| Compound | System | Theory | Remark | Initial-state In 1s core-level binding energy shift relative to the In average in the defect-free film [eV] | Initial-state In 1s core-level binding energy shift relative to the same atom in the defect-free structure [eV] |
|---|---|---|---|---|---|
| InGaZnO4 (amorphous, low density, 4.75 g/cm³) | In atom (bonded to 5 O; to 6 O without the defect; 2.55 Å from the defect) at interstitial H (charge -1; as a hydroxyl; nearest metals In at 2.5 Å, Zn at 2.6 Å, In at 2.8 Å, Zn at 2.8 Å and Zn at 2.8 Å) | r2SCAN | not checked against measurements; a learned potential made the glass; metals trap two of the electrons, and in HSE06 such forms are almost never as stable as charge +1; includes a lasting rearrangement of the glass; without the cell's charged background, about 0.2 eV higher per unit of positive charge; with the core hole its sign may differ | 0.25 | 0.50 |